ZnI2 in P-3m1
functional: PET-MAD-S 1.6+D3(BJ) (machine-learned potential)
formation energy: -0.83 eV per atom
experiment: formation enthalpy = -208 kJ/mol (CdI2 type)